First-principles data

Q: What does ωB97M-V//r2SCAN+rVV10 give for the reaction O-Zr(C5H5)(NMe2)2* → O-ZrH(C5H5)(NMe2)* + MeN=CH2 (β-hydride elimination; following O-H* + ZrCp(NMe2)3 → O-Zr(C5H5)(NMe2)2* + HNMe2; the grafted Zr is bonded to one O of the surface) on SiO2(101) surface (α-cristobalite) bearing 4.9 OH/nm² as single silanols (1.63 nm² simulation cell) (remark: not checked against measurements)?
A: The forward reaction barrier, E_a,fwd is 2.00 eV, the ΔE‡_rev (adsorbed products) is 0.34 eV and the E_a,overall incl. desorption (largest energy increase from any state to a later one) is 2.30 eV.

Task: estimate the LAK on r2SCAN geometries result for a Ga atom (bonded to 4 O; 3.86 Å from the defect) at an O vacancy (charge 0; the missing O was bonded to 2 Ga and 1 Zn; nearest metals Ga at 1.5 Å, Ga at 1.6 Å, Zn at 1.9 Å, Zn at 3.1 Å and Ga at 3.7 Å) in amorphous InGaZnO4 of low density (5.24 g/cm³) (remark: such values missed their lab check; a learned potential made the glass).
Answer: ⁷¹Ga C_Q 21.8 MHz

Task: estimate the LAK + Landauer transport result for the Σ11 (995)/(-3 -3 13)[1-10] asymmetric tilt grain boundary in fcc Cu (remark: the same calculation in r2SCAN missed its lab check; may depend on the cell's size; the boundary changed form in its last relaxation).
Answer: AR 0.160 fΩ m², average electron reflection coefficient, incident from the (995) grain 15.5 %, average electron reflection coefficient, incident from the (-3 -3 13) grain 15.2 % and area-normalised Landauer conductance, G/A 0.9577 ×10¹⁵ S/m²

Q: What does B3LYP-D4/C-PCM give for the second transition state in the aqueous oxidation of the Ge-Si bond of Ge(OSiH3)(SiH3)2-SiH3 (a cluster model of SiGe under its native oxide) by peracetic acid (3 further explicit waters, etchant at 1 mol/L, multistep oxidation; at this point: Ge-O forms, Ge-Si breaks, O-O breaks and H transfer)?
A: The interatomic distance r(Ge-Si) for the bond to the departing group is 2.478 angstrom, the imaginary-mode frequency ν_i (magnitude) is 419 cm^-1, the incipient Ge–O bond length is 2.711 angstrom and the angle between the forming bond and the leaving-group bond is 40 °.

Q: What does PBEsol on HSE06 geometries give for Al on Si's site next to interstitial Fe in diamond cubic Si in Fd-3m (charge +1, spin 2, about Cs symmetry)?
A: The net spin magnetization summed over all Al sites is 0.11 electrons, the net spin magnetization summed over all Fe sites is 2.34 electrons and the net spin magnetization summed over all Si sites is 1.55 electrons.

Task: estimate the rev-vdW-DF2 result for Ni_3 on clean GaAs(110) (putative ground state, reactive adsorption included) (remark: the same calculation in r2SCAN+rVV10 missed its lab check; an atom lies within the surface; it reacts with the surface, and a lower structure may well be missing).
Answer: binding energy per atom relative to isolated adatoms (positive = bound) 0.31 eV and formation energy per atom relative to the bulk metal 0.66 eV

Task: estimate the RPBE result for an O vacancy near an interface of the Hf0.5Zr0.5O2/SiO2/Si(001) stack (0.1 Å into the amorphous SiO2 from interface 2, the first interface of SiO2 with Hf0.5Zr0.5O2, total charge 0, reaction: the O vacancy + H2 → 2 H on its cations) (remark: one path at one site in one model; not checked against measurements).
Answer: ΔE_IS vs. neutral site + H2(g) 1.07 eV, apparent activation energy relative to the separated neutral site and gas-phase H2 1.33 eV and E_FS relative to neutral site + H2(g) -1.01 eV

Task: estimate the transition-state theory on ωB97M-V//r2SCAN+rVV10 result for the reaction C5H10F3OSi* + H* → C5H11F3OSi at a full inhibitor layer of (dimethylamino)dimethyl(3,3,3-trifluoropropyl)silane (bound by SiMe2(C2H4CF3)(NMe2) + H* → SiC5H10F3* + C2H7N; 1.8 per nm²) on amorphous Al2O3 with 7.2 OH per nm² (1.11 nm² cell) (remark: r2SCAN+rVV10 missed its lab check on layers' densities and losses; one patch of a glass that a learned potential made; the slab has a lower form).
Answer: log10 of the site-normalized net reaction rate in s⁻¹ at 150 °C, with competing channels neglected -10.8, log10 of the site-normalized net reaction rate in s⁻¹ at 250 °C, with competing channels neglected -5.1, log10 of the site-normalized net reaction rate in s⁻¹ at 350 °C, with competing channels neglected -1.2 and log10 of the site-normalized net reaction rate in s⁻¹ at 450 °C, with competing channels neglected 1.6

Task: estimate the rev-vdW-DF2//r2SCAN+rVV10 result for the reaction Mo(cht)(CO)3 → C10H7MoO3* + H* (by C-H scission; Mo(cht)(CO)3 = tricarbonyl(cycloheptatriene)molybdenum) on bare Ru(0001) (1.01 nm² cell) (remark: r2SCAN+rVV10 missed its lab check on barriers).
Answer: energy of the transition state with respect to the separated reactants -3.51 eV

Q: What does r2SCAN+rVV10 on rescaled r2SCAN geometries give for one oxygen atom captured by a single vacancy in W in Pm-3n (the lowest of the inequivalent W sites, vacancies in equilibrium, under 1 bar of O2, if no compound forms) (remark: not checked against measurements)?
A: The log₁₀ c_eq (dissolved O atoms per host atom, T = 100 °C) is -26.9, the log₁₀ c_eq (dissolved O atoms per host atom, T = 400 °C) is -16.7 and the log₁₀ c_eq (dissolved O atoms per host atom, T = 800 °C) is -11.9.

Q: What does LAK on r2SCAN geometries give for a Ga atom (bonded to 5 O; 3.46 Å from the defect) at an O vacancy holding one H (charge -1; as H on metal; the missing O was bonded to 2 In and 2 Ga; nearest metals In at 2.0 Å, In at 2.3 Å, Ga at 2.3 Å, Ga at 2.3 Å and In at 2.9 Å) in a-InGaZnO (In:Ga:Zn = 3:2:1) (remark: such values missed their lab check; a learned potential made the glass; it may ionize in a larger cell; metals trap two of the electrons, and in HSE06 such forms are almost never as stable as charge +1; the sign means little, as η is near 1)?
A: The ⁷¹Ga C_Q is 16.6 MHz.

Task: estimate the r²SCAN result for a Si dopant on a Hf site (Si_Hf) in HfO2 (hafnium oxide) in Pca21 (lowest-energy configuration for each charge state) (remark: not checked against measurements).
Answer: lowest principal elastic dipole moment at charge 0 (positive sign: defect expands the lattice) -12.8 eV, intermediate principal elastic dipole component, charge 0 (sign convention: positive = expansive) -6.8 eV and largest principal value of the elastic dipole tensor in charge state 0 (positive for lattice expansion) 7.0 eV

Q: What does r2SCAN with HSE06 band edges give for Li on Ca's site in CaF2 in Fm-3m (in the growth that favours it most, with chemical potentials relative to the elements of -5.26 eV for Li and -10.54 eV for Ca) (remark: not checked against measurements)?
A: The defect formation energy of the +1 charge state for E_F at the valence band edge is 1.98 eV, the defect formation energy of the 0 charge state for E_F at the valence band edge is 2.48 eV, the defect formation energy of the -1 charge state for E_F at the valence band edge is 3.96 eV and the defect formation energy at mid-gap is -0.76 eV.

Task: estimate the LAK on r2SCAN geometries result for an O atom (neighbours In at 2.04 Å (which has 4 O), In at 2.07 Å (5 O), In at 2.15 Å (5 O); 2.58 Å from the defect) at an O vacancy holding one H (charge +1; as H on metal; the missing O was bonded to 3 In; nearest metals In at 2.0 Å, In at 2.3 Å, In at 2.4 Å, In at 3.1 Å and In at 3.6 Å) in a-InGaZnO (In:Ga:Zn = 10:1:1) (remark: such values missed their lab check; a learned potential made the glass).
Answer: C_Q(¹⁷O) 4.85 MHz and electric field gradient asymmetry parameter 0.31

Task: estimate the ωB97X-D3(BJ) result for gaseous MoCpCl(CO)⁻ (doublet, anion of: carbonylchloro(cyclopentadienyl)molybdenum).
Answer: zero-point energy 2.568 eV

Q: What does r2SCAN+rVV10//rev-vdW-DF2 give for CH3O adsorbed on Rh(111) already carrying 6.0 CO adsorbates per square nanometre (periodic surface cell of 1.01 square nanometres) (remark: the same calculation in rev-vdW-DF2 missed its lab check on clean surfaces; the slab's lower magnetic state isn't used)?
A: The formation energy relative to CH4(g), H2O(g) and H2(g) is 0.54 eV and the adsorption energy difference from the bare surface (positive if weaker) is -0.25 eV.

Q: What does r²SCAN give for boron-doped wurtzite Al0.67Sc0.33N (8.33% of cation sites) ((0001) monodomain film, in-plane biaxial strain +2%, a single quasi-random Al28Sc16B4N48 configuration) (remark: the same calculation in r2SCAN+rVV10 missed its lab check)?
A: The piezoelectric modulus d33,f of a laterally clamped film along the surface normal is 17.00 pm/V.

Task: estimate the HSE result for an Ir interstitial defect (Ir_i) in beta-Si3N4 (N↑ − N↓ equivalent to 0 μB at q = +3 and 1 μB at q = +2) (remark: such energies were too low in their lab check).
Answer: vertical photoluminescence energy for electron capture at charge +3 4.06 eV and vertical photoionisation energy for hole release from charge state +3 1.71 eV

Task: estimate the HSE06+rVV10 on r2SCAN+rVV10 geometries result for one K atom on free-standing monolayer 1T-HfS2 with one S vacancy in the upper face (where it lands from above, in a periodic sheet of 47 atoms).
Answer: highest occupied level relative to vacuum on the atom side -4.19 eV and lowest unoccupied level relative to vacuum on the atom side -3.92 eV

Task: estimate the r2SCAN+rVV10 result for B-doped rocksalt AlN with 8.33% of the cation sites substituted (fully relaxed Al44B4N48 supercell, one special quasi-random structure).
Answer: cell volume divided by the number of cation sites 16.51 Å^3

Q: What does rev-vdW-DF2 give for the reaction TaH3(Cp)* → TaH2(Cp)* + H* on Si-terminated TaSi2(10-12) (remark: this method missed its lab check; the surface itself rearranges)?
A: The transition-state energy relative to the adsorbed reactant is 0.31 eV.

Task: estimate the RPBE//rev-vdW-DF2 result for cyclo[CH(SiH2)CHCHCHCH] adsorbed on Ni/Si-terminated NiSi(010) (axes b < a < c) (remark: the same calculation in rev-vdW-DF2 missed its lab check).
Answer: formation energy relative to SiH4(g), CH4(g) and H2(g) 5.55 eV

Task: estimate the HSE06 (relaxed in HSE06) result for a substitutional fluorine impurity (F_O) in an amorphous oxide of In and Ga in the atomic ratio 3:1 (on a threefold-coordinated O site with Ga (1.81, 1.99 Å) and In (2.10 Å) neighbors in the pristine host) (remark: a learned potential made the glass; not checked against measurements; one site in one model; includes a lasting rearrangement of the glass).
Answer: transition level ε(1-/1+) measured down from the CBM -0.92 eV

Task: estimate the r²SCAN result for an O atom (bonded to 2 In and 1 Zn; 3.43 Å from the defect) at an O vacancy (charge +2; the missing O was bonded to 3 In; nearest metals In at 2.2 Å, In at 2.9 Å, In at 3.0 Å, Zn at 3.1 Å and Ga at 3.6 Å) in a-InGaZnO (In:Ga:Zn = 2:1:2) (remark: such values missed their lab check; a learned potential made the glass).
Answer: C_Q(¹⁷O) 5.21 MHz and electric field gradient asymmetry parameter 0.70

Q: What does ωB97X-D3(BJ) give for gaseous Ga(OAc)⁺ (doublet, cation of: (acetato)gallium)?
A: The centre-to-ligand Ga–O distance is 1.939 angstrom and the angle between two Ga–O bonds is 68 °.